DFT results

At the LC-ωPBE + transition-state theory with a kT/h prefactor level, the •Si≡C3 defect near the SiO₂/4H-SiC(11̄00) interface (0.2 Å into the 4H-SiC from interface 1, total charge 0, reaction: Si• + H2O → Si-OH + H) (remark: one path at one site in one model; not checked against measurements) shows a log10 of the ZPE-corrected forward rate constant in s⁻¹ at 125 °C of -2.5 and a log10 of the ZPE-corrected forward rate constant in s⁻¹ at 400 °C of 4.0.